compound & theory & result \\
\hline
uncomplexed silicon point defect in the polar HfO$_2$ polymorph with μ(O) at −2 eV relative to its reference & our DFT code (r2SCAN, Freysoldt) & thermal ionisation energy of the first trapped electron 0.563 eV; E$_{opt}$ of the first trapped electron 2.47 eV; correlation energy U of the defect center 0.172 eV; E$_{binding}$ 0.000 eV \\
fourfold-coordinated vacancy adjacent to Sn and Sc in Y$_2$O$_3$ at Δμ(O) = −3 eV & VASP (PBEsol, Makov-Payne) & thermal ionisation energy of the first trapped electron 2.60 eV; E$_{opt}$ of the first trapped electron 3.88 eV \\
O$_{3c}$ vacancy with one Sr neighbor in ZrO$_2$ under Δμ(O) = −4.5 eV & VASP (PBEsol, Makov-Payne) & thermal ionisation energy of the first trapped electron 0.636 eV; correlation energy U of the defect center 0.692 eV; E$_{binding}$ 1.50 eV \\